DFT results

With BEEF-vdW, we obtain for FeCoPd$_{4}$Ni$_{10}$ [C2/m] a total magnetic moment per atom of 0.73 Bohr magnetons per atom.
With WC, we obtain for GdSH [P4/nmm] (at a pressure of 6 GPa) a total magnetic moment per atom of 2.33 Bohr magnetons per atom.
Calculations on VOF$_{2}$ (vanadium oxydifluoride) [C2/c] with r²SCAN yield a total magnetic moment per atom of 0.25 Bohr magnetons per atom.
Calculations on Fe$_{2}$MnPdNi$_{4}$ [P4/mmm] with LDA yield a total magnetic moment per atom of 1.10 Bohr magnetons per atom.
Calculations on CsNaMnH$_{6}$ [F$\bar{4}$3m] with rSCAN yield a total magnetic moment per atom of 0.33 Bohr magnetons per atom.
Calculations on NbW$_{4}$CrN$_{6}$ [P$\bar{6}$m2] (ferromagnetic) with PBEsol yield a total magnetic moment per atom of 0.04 Bohr magnetons per atom.
With HSE06, we obtain for Co$_{3}$Pd$_{2}$ [P4/mmm] (with the lattice vectors of Co$_{3}$Ni$_{2}$) a total magnetic moment per atom of 1.31 Bohr magnetons per atom.
Calculations on Ba2PrRuO6 [P4/mmm] (+1.5% uniaxial strain along [100]) with PBEsol (remark: doubtful: the run may have ended in a false, metastable or unconverged electronic or spin state) yield a total magnetic moment per atom of 0.13 Bohr magnetons per atom.